DFT results

[DFT-r2SCAN] tetragonal Ba5AgIn4 (#123): plasma frequency ω_p = 3.70 eV, r.m.s. Fermi speed = 5.38 ×10⁵ m/s, figure of merit ρ_0λ = 20.9 ×10⁻¹⁶ Ω m², lowest plasma frequency ω_p = 3.02 eV, ω_p,max = 4.00 eV, ρ × λ (best axis) = 17.0 ×10⁻¹⁶ Ω m²
[DFT-r2SCAN] orthorhombic La2Pd6Si (#71): plasma frequency ω_p = 2.65 eV, r.m.s. Fermi speed = 4.55 ×10⁵ m/s, figure of merit ρ_0λ = 36.5 ×10⁻¹⁶ Ω m², lowest plasma frequency ω_p = 2.43 eV, ω_p,max = 2.89 eV, ρ × λ (best axis) = 27.0 ×10⁻¹⁶ Ω m²
[DFT-r2SCAN] tetragonal Fe6IrPt (#123): plasma frequency ω_p = 5.47 eV, r.m.s. Fermi speed = 5.13 ×10⁵ m/s, figure of merit ρ_0λ = 11.4 ×10⁻¹⁶ Ω m², lowest plasma frequency ω_p = 5.36 eV, ω_p,max = 5.68 eV, ρ × λ (best axis) = 9.40 ×10⁻¹⁶ Ω m²
[DFT-r2SCAN] tetragonal SrZnIn3 (#107): plasma frequency ω_p = 4.76 eV, r.m.s. Fermi speed = 9.71 ×10⁵ m/s, figure of merit ρ_0λ = 22.5 ×10⁻¹⁶ Ω m², lowest plasma frequency ω_p = 2.80 eV, ω_p,max = 5.48 eV, ρ × λ (best axis) = 17.6 ×10⁻¹⁶ Ω m²
[r2SCAN+rVV10] hexagonal Ca4RhCuZn2 (#187): plasma frequency ω_p = 3.98 eV, r.m.s. Fermi speed = 5.17 ×10⁵ m/s, figure of merit ρ_0λ = 17.4 ×10⁻¹⁶ Ω m², lowest plasma frequency ω_p = 3.59 eV, ω_p,max = 4.16 eV, ρ × λ (best axis) = 16.4 ×10⁻¹⁶ Ω m²
[r2SCAN+rVV10] Y8Si3PTe3 (R-3m): plasma frequency ω_p = 2.20 eV, r.m.s. Fermi speed = 4.02 ×10⁵ m/s, figure of merit ρ_0λ = 44.5 ×10⁻¹⁶ Ω m², lowest plasma frequency ω_p = 1.87 eV, ω_p,max = 2.35 eV, ρ × λ (best axis) = 39.2 ×10⁻¹⁶ Ω m²
[DFT-r2SCAN] monoclinic Zr2NiGa3 (#8): plasma frequency ω_p = 3.29 eV, r.m.s. Fermi speed = 3.90 ×10⁵ m/s, figure of merit ρ_0λ = 18.3 ×10⁻¹⁶ Ω m², lowest plasma frequency ω_p = 2.92 eV, ω_p,max = 3.86 eV, ρ × λ (best axis) = 13.6 ×10⁻¹⁶ Ω m²
[DFT-r2SCAN] tetragonal Rh2PtZn4 (#139): plasma frequency ω_p = 4.23 eV, r.m.s. Fermi speed = 7.70 ×10⁵ m/s, figure of merit ρ_0λ = 21.5 ×10⁻¹⁶ Ω m², lowest plasma frequency ω_p = 3.76 eV, ω_p,max = 4.44 eV, ρ × λ (best axis) = 19.8 ×10⁻¹⁶ Ω m²
[DFT-r2SCAN] Sr3RhSn2 (Pnma): plasma frequency ω_p = 1.65 eV, r.m.s. Fermi speed = 2.67 ×10⁵ m/s, figure of merit ρ_0λ = 56.3 ×10⁻¹⁶ Ω m², lowest plasma frequency ω_p = 0.69 eV, ω_p,max = 2.66 eV, ρ × λ (best axis) = 23.6 ×10⁻¹⁶ Ω m²
[r2SCAN+rVV10] monoclinic AgS4 (#12): plasma frequency ω_p = 2.45 eV, r.m.s. Fermi speed = 5.37 ×10⁵ m/s, figure of merit ρ_0λ = 44.8 ×10⁻¹⁶ Ω m², lowest plasma frequency ω_p = 0.59 eV, ω_p,max = 3.73 eV, ρ × λ (best axis) = 19.1 ×10⁻¹⁶ Ω m²
[DFT-r2SCAN] tetragonal La5PdIn4 (#123): plasma frequency ω_p = 3.27 eV, r.m.s. Fermi speed = 4.13 ×10⁵ m/s, figure of merit ρ_0λ = 21.7 ×10⁻¹⁶ Ω m², lowest plasma frequency ω_p = 2.65 eV, ω_p,max = 3.54 eV, ρ × λ (best axis) = 18.1 ×10⁻¹⁶ Ω m²
[DFT-r2SCAN] tetragonal SmCuSb2 (#129): plasma frequency ω_p = 5.02 eV, r.m.s. Fermi speed = 8.70 ×10⁵ m/s, figure of merit ρ_0λ = 20.1 ×10⁻¹⁶ Ω m², lowest plasma frequency ω_p = 1.96 eV, ω_p,max = 5.99 eV, ρ × λ (best axis) = 14.7 ×10⁻¹⁶ Ω m²
[DFT-r2SCAN] tetragonal Ru4InSn6 (#121): plasma frequency ω_p = 1.75 eV, r.m.s. Fermi speed = 1.99 ×10⁵ m/s, figure of merit ρ_0λ = 36.1 ×10⁻¹⁶ Ω m², lowest plasma frequency ω_p = 1.18 eV, ω_p,max = 1.98 eV, ρ × λ (best axis) = 29.0 ×10⁻¹⁶ Ω m²
[DFT-r2SCAN] tetragonal Nb5Se4 (#87): plasma frequency ω_p = 3.01 eV, r.m.s. Fermi speed = 3.46 ×10⁵ m/s, figure of merit ρ_0λ = 21.8 ×10⁻¹⁶ Ω m², lowest plasma frequency ω_p = 2.65 eV, ω_p,max = 3.62 eV, ρ × λ (best axis) = 15.1 ×10⁻¹⁶ Ω m²
[DFT-r2SCAN] cubic TmIr2 (#227): plasma frequency ω_p = 2.62 eV, r.m.s. Fermi speed = 2.89 ×10⁵ m/s, figure of merit ρ_0λ = 23.7 ×10⁻¹⁶ Ω m²
[DFT-r2SCAN] Mg6InBi (P4/mmm): plasma frequency ω_p = 6.69 eV, r.m.s. Fermi speed = 10.3 ×10⁵ m/s, figure of merit ρ_0λ = 11.8 ×10⁻¹⁶ Ω m², lowest plasma frequency ω_p = 6.45 eV, ω_p,max = 6.80 eV, ρ × λ (best axis) = 11.4 ×10⁻¹⁶ Ω m²